Computed values

Calculations on In(C3H3NS)(H2O)5³⁺ (aq) (octahedral, singlet, ligand bound by 1 ring N; ligand, in any protonation state: thiazole) with B3LYP-D4/C-PCM with no outer waters yield a d(In–N_ring) of 2.193 Å, a shortest In–OH2 bond length of 2.210 Å and a longest In–OH2 bond length of 2.216 Å.